{"formula": "[1-100]-tilt symmetric grain boundary on (11-25) in hcp-Hf", "xc": "DFT (r2SCAN)", "remark": "a lower structure may exist; may depend on the cell's size", "nearest-neighbor Hf-Hf distance (shortest) [Å]": 2.82}
{"formula": "Σ51 (551)[1-10] symmetric tilt grain boundary in rock-salt HfN", "xc": "DFT (r2SCAN)", "remark": "a lower structure may exist", "nearest-neighbor Hf-Hf distance (shortest) [Å]": 2.90, "minimum Hf-N internuclear distance [Å]": 2.10, "nearest-neighbor N-N distance (shortest) [Å]": 3.00}